DFT results

ordered Sn0.5Ge0.5Se [R-3m] by LDA -> calculated E_gap 0.00 eV
BaPbSn2O6 [P4/mmm] by WC -> calculated E_gap 1.05 eV
Lu2YSc3O9 [P3m1], (0001)-plane biaxial strain: -1.5% by PBEsol -> calculated E_gap 3.42 eV
KSn2Br5 [I4/mcm] by SCAN -> calculated E_gap 2.54 eV